DFT results

Q: What does GGA-PBE give for hexagonal Ba2Hf2Se3Te3 (P-6m2, hexagonal) (at p = 2 GPa)?
A: The a-axis lattice constant is 7.420 Å, the c-axis lattice parameter is 6.411 Å, the mass per unit volume is 6.798 g/cc, the ⟨dNN⟩ is 2.932 Å and the mean Hf-site bond distance (CN = 7) is 2.804 Å.

Q: What does GGA-PBEsol give for rhombohedral elemental antimony (R-3m, rhombohedral) (at p = 6 GPa)?
A: The a-axis lattice constant is 4.214 Å, the c-axis lattice parameter is 10.46 Å, the mass per unit volume is 7.536 g/cc, the ⟨dNN⟩ is 2.908 Å, the distance from antimony to the closest atom in its first coordination shell is 2.908 Å and the longest Sb bond length in the first coordination shell is 2.908 Å.
When Sb (R-3m) at ambient pressure is measured, the density is 6.691 g/cm³ (at STP). When Sb (trigonal, R-3m) at ambient pressure is measured, a = 4.307, c = 11.273 Å.